{"formula": "wurtzite-type GaN with gadolinium substituted on 16.7% of the cation sites", "case": "(0001)-oriented film at +2% biaxial strain, single Ga40Gd8N48 special quasirandom structure", "xc": "r²SCAN+rVV10", "remark": "not checked against measurements", "cell length a [Å]": 3.356, "c-axis lattice parameter [Å]": 5.186}
{"formula": "gas-phase reaction SnMe(NMe2)3 → Sn(NMe2)3 + Me", "xc": "ωB97M(2)//PBE0-D3(BJ)", "bond dissociation energy at 298 K (as an enthalpy) [kJ mol⁻¹]": 269.5}
{"formula": "decomposition of adsorbed MoO(C2H5)F3 to adsorbed MoOF3 and adsorbed C2H5 on the Mo(110) surface", "xc": "RPBE//rev-vdW-DF2", "reaction barrier measured from the adsorbed reactant [eV]": 0.52}
{"formula": "dissociation step CH2C(CH2)CH2O(ad) → C(CH2)3(ad) + O(ad) on the Ru(10-15) facet", "case": "tmm: trimethylenemethane", "xc": "RPBE//rev-vdW-DF2", "remark": "not checked against measurements", "ΔE of reaction with adsorbates at infinite separation [eV]": -1.12}
{"formula": "the gas-phase ligand exchange ScBr3 + Si2H6 → ScHBr2 + SiH3SiH2Br", "xc": "ωB97X-D3(BJ)", "S(products) − S(reactants) at 298 K and 1 bar [J/(mol K)]": 30.0, "zero-point energy correction to the reaction enthalpy [kJ mol⁻¹]": -4.9}
{"formula": "SiH2⁻(g) → SiH⁻(g) + H(g)", "xc": "ωB97M-V//ωB97X-D3(BJ)", "remark": "not checked against measurements", "dissociation energy (T = 0 K) [eV]": 3.13}
{"formula": "interstitial hydrogen in amorphous indium gallium zinc oxide (In:Ga:Zn = 1:1:4)", "case": "number of atoms: 156, sample index: 1", "xc": "DFT (r2SCAN)", "remark": "a learned potential made the glass; not checked against measurements; the RPA puts such levels lower in energy", "conduction band minimum minus the (+1/-1) transition level from the lowest formation energy over sites in each charge state (only the hydride included for -1) [eV]": -1.02}
{"formula": "Cu", "sg": "Fm-3m", "case": "free-standing 0.51 nm thick (110) film, 4 atomic layers", "xc": "PBEsol on rescaled r²SCAN geometries", "remark": "this method missed its lab check on elements' work functions", "work function Φ [eV]": 4.54}
{"formula": "the gas-phase dissociative electron attachment e⁻ + SeMeBr → SeMe⁻ + Br", "xc": "r²SCAN-D4//ωB97X-D3(BJ)", "remark": "not checked against measurements", "thermochemical reaction threshold ΔE(0 K) [eV]": 0.57}
{"formula": "cubic AlRu", "sg": "Pm-3m", "case": "[011]-oriented step edge on the aluminum-terminated (100) face, one-layer steps separated by 4.2 Å terraces on vicinal (2 -1 1), unreconstructed and stoichiometric, minimum-energy edge termination in PBEsol with chemical potentials halfway between their limits, edge atom with fewest neighbors is Al with 6", "xc": "LDA on rescaled PBEsol geometries", "remark": "such dipoles came out smaller than the few measured ones", "step-induced dipole moment μ per edge repeat (μ > 0 lowers the work function) [D]": -0.615}
{"formula": "(111) facet of BaF2", "case": "reaction Ba(acac)* + F* → Ba vacancy + BaF(acac)(g) at a top Ba atom (originally bonded to 7 F), 1.48 nm² surface cell", "xc": "ωB97M-V//r²SCAN+rVV10", "remark": "not checked against measurements", "energy change on desorption of the etch product [eV]": 5.66}
{"formula": "conversion of adsorbed Al(CH3)2Cl and adsorbed IrCl(CO)3 into adsorbed Al(CH3)2Cl2 and adsorbed Ir(CO)3 on Al/Ir-terminated IrAl(110)", "xc": "optB88-vdW//rev-vdW-DF2", "remark": "this method puts whole depositions too far uphill", "ΔE of reaction with adsorbates at infinite separation [eV]": -0.01}
{"formula": "polar orthorhombic (Pca21) ZrO2 with Si on 6.25% of the cation sites, with the dopants filling adjacent cation planes in turn, normal to the polar phase's b axis", "case": "stress-free, Zr30Si2O64 cell, single domain, axis 1 the long one and 3 along the polarization as counted from fluorite", "xc": "r²SCAN+rVV10", "clamped-ion piezoelectric constant e33 [C/m2]": 0.56, "internal-strain contribution to the piezoelectric constant e33 [C/m2]": -2.73, "clamped-ion component C33 of the elastic tensor [GPa]": 434}
{"formula": "MoO2(NH)Cl* → MoO2(HCl)N* on the Mo/N-terminated β-Mo2N(001) surface", "xc": "optB88-vdW//rev-vdW-DF2", "remark": "the same calculation in rev-vdW-DF2 missed its lab check; the program warned about an electronic state", "reaction barrier measured from the adsorbed reactant [eV]": 2.36}
{"formula": "Si", "case": "Au–F defect pair (Au(Si)–F(i)), charge +1, spin 1/2, about Cs symmetry, nucleus: Si with 3 Si at 2.34 Å and 1 Au at 2.46 Å, with the most spin", "xc": "r²SCAN on HSE06 geometries", "spin density integrated over the atom's Voronoi cell [electrons]": 0.279}
{"formula": "the reaction Al(CH3)2BrCl* → Al(CH3)2Cl* + Br* on Al-terminated Al3Ta(110)", "xc": "harmonic transition-state theory on RPBE//rev-vdW-DF2", "log₁₀ of the forward rate constant k_f (s⁻¹) at 200 °C": 6.5, "log₁₀ of the forward rate constant k_f (s⁻¹) at 300 °C": 7.6, "log₁₀ of the forward rate constant k_f (s⁻¹) at 400 °C": 8.4, "log10(k_rev/s⁻¹) at 300 °C, per site at unit coverages": 7.3}
{"formula": "Si_C near the interface of SiO2 with the polar (0001) and (000-1) faces of 4H-SiC", "case": "depth 5.8 Å in 4H-SiC from interface 2, C-face (000-1) 4H-SiC/SiO2, 4-fold Si-coordinated site", "xc": "DFT (r2SCAN)", "remark": "one site in one model; the same calculation in HSE06 missed its lab check", "effective correlation energy U_eff at charge state +1 [eV]": 0.42}
{"formula": "2H-WSe2", "sg": "P6_3/mmc", "case": "interstitial Zn atom (Zn(i))", "xc": "hybrid DFT (HSE06)", "closest zinc–selenium distance, charge state 0 [Å]": 2.59}
{"formula": "corundum (Al2O3)", "case": "vacant O site (VO), charge +1, spin 1/2, about C2 symmetry, nucleus: O with 4 Al at 1.87 to 1.96 Å, 3.25 Å from the atom with the most spin, mean of 2 alike", "xc": "hybrid DFT (HSE06)", "local p-channel spin population (PAW-sphere projection) [electrons]": 0.020}
{"formula": "amorphous In-Zn oxide (In:Zn = 1:3)", "case": "O atom (neighbours Zn at 1.84 Å (which has 3 O), Zn at 2.00 Å (4 O), Zn at 2.04 Å (4 O), Zn at 2.06 Å (4 O); 2.66 Å from the defect) at an O vacancy holding two H (charge +1; as two H on metals; the missing O was bonded to 4 Zn; nearest metals Zn at 1.7 Å, Zn at 2.0 Å, Zn at 2.5 Å, Zn at 3.2 Å and Zn at 3.5 Å)", "xc": "HSE06 on r²SCAN geometries", "remark": "a learned potential made the glass; the structure isn't a minimum in HSE06; this form is never the stable one in HSE06", "¹⁷O a_iso [MHz]": -17.0, "¹⁷O HFC tensor principal value of least magnitude [MHz]": -4.3, "intermediate-magnitude ¹⁷O A-tensor principal component [MHz]": -4.5, "largest-magnitude principal value of the ¹⁷O hyperfine tensor [MHz]": -42.2}
{"formula": "gas-phase ion-pair formation e⁻ + GaH(NMe3) → GaH⁻ + NMe3⁺ + e⁻", "xc": "r²SCAN-D4//ωB97X-D3(BJ)", "remark": "not checked against measurements", "thermochemical reaction threshold ΔE(0 K) [eV]": 7.83}
{"formula": "gas-phase dissociation InMe3(SMe2)⁻ (in loosely held pieces) → InMe3⁻ + Me2S", "xc": "ωB97M-V//ωB97X-D3(BJ)", "remark": "not checked against measurements; the ion is at best metastable; a dipole-bound anion wouldn't show in this basis", "dissociation energy (T = 0 K) [eV]": 0.25}
{"formula": "vacant O site near the boundary between non-crystalline SiO2 and non-crystalline InGaZnO4 (model 2)", "case": "a-InGaZnO4 side, 1.3 Å from interface 2, local coordination 2 In + 1 Zn", "xc": "HISS", "remark": "one site in one model; shallow levels aren't counted; a lower structure may be missing", "equilibrium trap charge state with E_F at E_v of a-InGaZnO4 [e]": 2, "defect charge state with the Fermi level at the conduction band edge of amorphous InGaZnO4 [e]": 0.00}
{"formula": "clean Ge(111)-2×2 with adatoms", "case": "reaction SiH3CH3(g) → SiH2CH3* + H* (dissociative adsorption; SiH2CH3 goes to the Ge rest atom and H to the Ge adatom) at an adatom and the nearest rest atom (bare Ge and bare Ge), 1.66 nm² cell", "xc": "RPBE//r²SCAN+rVV10", "remark": "not checked against measurements", "adsorption energy before reaction (negative if bound) [eV]": 0.14, "reaction energy ΔE, separated reactants → product [eV]": -0.18}